compound & case & theory & remark & E_sol (monoclinic TaON consumed, monoclinic HfO₂ released) [eV per Ta] \\
\hline
unsupported 6-cation-layer (100) slab cleaved from ferroelectric o-Hf₀.₅Zr₀.₅O₂ (Pca21) & polar axis c, Hf and Zr in alternate planes, 1×2 cell, bare, doped with 1 Ta for Hf and 1 N for O per 51 Å² cell, dopants in the middle layers & one-shot HSE06 on r2SCAN+rVV10 orbitals and geometries & not checked against measurements; the doped film is only metastable & 0.522 \\